Computed values

At the r2SCAN+rVV10 level, SiH3Cl adsorbed on bare Si(100), with buckled dimers (p(2×2)) (coverage 0.85 per nm², reacted: split into SiH3 (on Si) and Cl (on Si), 1 Si-Cl bond opened) (remark: this method missed its lab check; other products may be lower) shows an E_ads for reactive adsorption from the gas phase (negative if exothermic) of -2.34 eV. According to scalar-relativistic r2SCAN, an isolated pair of neutral S and Ti atoms (lowest electronic state found) has a highest occupied molecular orbital (HOMO) energy at r = 0.15 Å of -7.60 eV, a highest occupied molecular orbital (HOMO) energy at r = 0.2 Å of -6.14 eV, a highest occupied molecular orbital (HOMO) energy at r = 0.25 Å of -4.93 eV, a highest occupied molecular orbital (HOMO) energy at r = 0.3 Å of -4.11 eV, a highest occupied molecular orbital (HOMO) energy at r = 0.35 Å of -2.85 eV and a highest occupied molecular orbital (HOMO) energy at r = 0.4 Å of -3.28 eV. According to LAK on r2SCAN geometries, an O atom (bonded to 2 In and 1 Ga; 3.21 Å from the defect) at an O vacancy (charge +2; the missing O was bonded to 2 In and 1 Ga; nearest metals Ga at 2.0 Å, In at 2.4 Å, Zn at 2.8 Å, Ga at 2.8 Å and In at 2.8 Å) in low-density a-InGaZnO4 (ρ = 4.75 g/cm³) (remark: such values missed their lab check; a learned potential made the glass; includes a lasting rearrangement of the glass) has a ¹⁷O NMR quadrupolar coupling parameter C_Q of 5.15 MHz. According to ωB97M(2)//PBE0-D3(BJ), the gas-phase reaction SiF3(dmp) → SiF3 + dmp (dmp: 3-dimethylaminopropyl) (remark: not checked against measurements) has a ΔH_diss(298 K) of the bond of 436.4 kJ mol⁻¹.